Calculated properties

compound, system, theory, remark, result
reaction Ti(N(CH3)2)* → Ti* + N(CH3)2* on Si-terminated C54-TiSi2(111), -, r²SCAN+rVV10//rev-vdW-DF2, this method puts whole depositions too far uphill, "reaction energy E_rxn, non-interacting separate adsorbates 0.37 eV"
gas-phase dissociative ionization e⁻ + GeMe3(OMe) → GeMe2(OMe)⁺ + CH3 + 2 e⁻, -, r²SCAN-D4//ωB97X-D3(BJ), not checked against measurements, 0 K thermochemical threshold energy 9.51 eV
"a-InGaZnO4 (low density, 4.75 g/cc)", "Ga atom (neighbours O at 1.84, 1.85, 1.86 and 1.95 Å; nearest metal Ga at 3.20 Å; 1.86 Å from the defect) at an O vacancy (charge +2; the missing O was bonded to 1 In and 2 Ga; nearest metals Ga at 1.9 Å, Ga at 2.0 Å, In at 2.4 Å, Ga at 3.3 Å and Ga at 3.5 Å)", r2SCAN, such values missed their lab check; a learned potential made the glass, nuclear quadrupole coupling constant C_Q of ⁷¹Ga 18.0 MHz; EFG tensor asymmetry 0.53
gas-phase AlH(CH3)2···Al(C2H5)3 adduct formed prior to ligand exchange to AlH(C2H5)(CH3) and Al(C2H5)2(CH3), S = 0, ωB97X-D3(BJ), -, ΔS with respect to the free reactants at 298 K and 1 bar -193.7 J/(mol K); bond length d_Al–Al of the additional intermolecular bond between the reactants 2.57 Å; bond order from Mayer analysis of the extra Al···Al contact between the two reacting species 0.23; additional inter-reactant H–Al bond distance 1.73 Å; H-Al Mayer bond order (extra bond between the reactants) 0.46; Hirshfeld charge of the first reactant fragment -0.05 e